First-principles data

Task: estimate the DLPNO-CCSD(T)/CBS//B3LYP-D4 plus ωB97M-V/SMD solvation result for the aqueous cleavage of the Si-O bond of Si(CH3)2-O in the ring Si(CH3)2O(SiH2O) (a cluster model of a low-k organosilicate) by acid hydrolysis with H3O⁺ (microsolvated by 3 extra waters, 1 mol/L etchant, direct reaction without forming an adduct, not the most favorable path found) (remark: this method missed its lab check; probably too high, as the hydronium must stay beside the bond).
Answer: effective activation Gibbs energy at 25 °C (maximum rise above the lowest preceding minimum, reactants included) 58.1 kJ mol⁻¹

Q: What does rev-vdW-DF2//r2SCAN+rVV10 give for the reaction 1/2 H2(g) → H(surface) on initially unpassivated NbN(100) with hydrogen adsorbed to an areal density of 10.3 atoms/nm² (0.78 nm² surface cell) (remark: not checked against measurements; a rebuilt layer, which a real surface needn't reach)?
A: The integral reaction energy at this coverage, averaged from zero coverage is -0.06 eV and the average reaction energy from 7.7 per nm² to this coverage is -0.10 eV.

Task: estimate the HSE06 result for a vacancy of O in ZrSiO4 (I41/amd) (net spin 0 μB at charge +2 and 1 μB at charge +1) (remark: one charge is never the lowest (negative U); such energies were too low in their lab check).
Answer: E_em for electron capture at q = +2 (vertical, if radiative) 1.06 eV, vertical optical ionization energy, electron to the conduction band, initial charge state +1 5.42 eV, classical (Franck-Condon) emission energy for radiative hole capture at charge +1 1.04 eV and vertical hole photoionization energy of the defect in charge state +2 5.40 eV

Task: estimate the r2SCAN result for an As vacancy with added O near the interface of Al2O3 on cation-terminated In0.5Ga0.5As(001) (2.0 Å into the In0.5Ga0.5As from interface 1, the upper cation-terminated (001) face of In0.5Ga0.5As against Al2O3) (remark: one site in one model; includes a wider rearrangement of the stack; not checked against measurements).
Answer: reaction energy ΔE of passivation by atom exchange with O₂ molecules, for a Fermi level in the middle of the In₀.₅Ga₀.₅As band gap (ΔE < 0 if exothermic) -3.24 eV and passivation reaction energy (negative if exothermic) from H2O, releasing H2 (Fermi level at mid-gap of In0.5Ga0.5As) -0.76 eV

Q: What does r2SCAN give for SiC (F-43m, No. 216) (under uniaxial compression along [100], all other stress components relaxed)?
A: The true compressive stress at 12% compression is 32.7 GPa, the true compressive stress at 14% compression is 36.5 GPa, the true compressive stress at 16% compression is 40.1 GPa, the true compressive stress at 18% compression is 43.6 GPa, the true compressive stress at 20% compression is 47.2 GPa and the true compressive stress at 22% compression is 50.8 GPa.

Q: What does B3LYP-D4/C-PCM with no outer waters give for [Mn(C₄H₃O₆)(H₂O)₃]− in water (octahedral, sextet, ligand bound by 1 alcohol O and 2 carboxyl O, protonated at alcohol O; ligand, in any protonation state: L-tartrate)?
A: The O–H bond length of the H with the most positive partial charge is 0.971 Å, the zero-point energy is 394.0 kJ mol⁻¹ and the co-ordination number of the manganese centre is 6.

Task: estimate the HSE06 result for the lanthanum–oxygen complex (La_Al–Oᵢ) in α-Al₂O₃ (R-3c, No. 167) (charge +2, spin 1, about C1 symmetry, nucleus: Al with 5 O at 1.78 to 2.02 Å, 2.26 Å from the atom with the most spin).
Answer: aluminum-27 nuclear quadrupole coupling eQV_zz/h -8.60 MHz, asymmetry of the EFG tensor 0.71, integrated spin magnetization in the atom's Voronoi volume -0.006 electrons, s-projected spin magnetization within the atom's PAW sphere -0.002 electrons, l = 1 component of the spin population in the atom's PAW sphere -0.004 electrons and N_d↑ − N_d↓ in the atom's PAW sphere -0.001 electrons

Q: What does LAK on r2SCAN geometries give for an In atom (bonded to 6 O at 2.11 to 2.35 Å) in a-InGaO (In:Ga = 1:1) (quenched sample no. 6, free of defects) (remark: such values missed their lab check, which had only other elements; a learned potential made the glass)?
A: The ¹¹⁵In quadrupole coupling C_Q (eQV_zz/h) is 264 MHz.

Q: What does HSE06 give for B on Mg's site next to Sc on Mg's site in MgO (Fm-3m) (in its lowest form at each charge) (remark: the supercell may bias an open shell's anisotropy; not checked against measurements)?
A: The lowest principal value of the elastic dipole tensor for q = +1, E_F = E_VBM (positive = expansive) is 3.0 eV, the intermediate principal value of the elastic dipole tensor (positive = expansive) for charge state +1, Fermi level at the VBM is 3.4 eV and the largest principal elastic dipole component, q = +1, Fermi level referenced to and set at the VBM (positive sign for lattice dilation) is 11.6 eV.

Q: What does binary-encounter-Bethe (BEB) theory on G0W0 levels//ωB97X-D3(BJ) give for gaseous TeCl(OMe) (name: chloro(methoxo)tellurium) (remark: this method missed its lab check)?
A: The peak electron-impact TICS is 13.3 Å².

Q: What does r2SCAN ΔSCF on r2SCAN+rVV10 geometries give for an N atom (in C11H24HfN3; bonded to 2 C and Hf; N-C 1.45 Å, N-Hf 2.08 Å) of reacted HfCp(NMe2)3 (turned into C11H24HfN3 (with H from the slab, on O)) on hydroxylated (001) surface of anatase TiO₂ with 4.7 terminal OH groups per nm² (θ = 0.78 nm⁻²) (remark: not checked against measurements; the real surface's full reconstruction is left out; other products may be lower)?
A: The N 1s core-level shift (CLS) vs. N bonded to 2 C and Hf in gas-phase CpHf(NMe2)3, averaged over 3 such atoms is -0.36 eV, the ΔE_IS(N 1s) relative to N bonded to 2 C and Hf in gaseous HfCp(NMe2)3, averaged over 3 such atoms is 0.49 eV and the core-hole screening contribution to the nitrogen 1s shift relative to N bonded to 2 C and Hf in gaseous HfCp(NMe2)3, mean of 3 such atoms is -0.85 eV.

Q: What does r2SCAN ΔSCF on HSE06 geometries give for an O atom (bonded to 2 Si at 1.63 Å with an angle of 167°; 4.5 Å from the defect's centre; 0.1 Å into the Si from the Si/SiO2 interface at the channel's lower face) at an O vacancy (charge 0; 1.7 Å into the amorphous SiO2 from the SiO2/Hf0.5Zr0.5O2 interface nearest the channel's lower face) in a stack of Hf₀.₅Zr₀.₅O₂/SiO₂ gate stack on Si(001) (remark: atoms' shifts narrowly missed their lab check; one small model of the interface)?
A: The E_B(O 1s, with defect) − E_B(O 1s, same atom without defect) is -0.03 eV.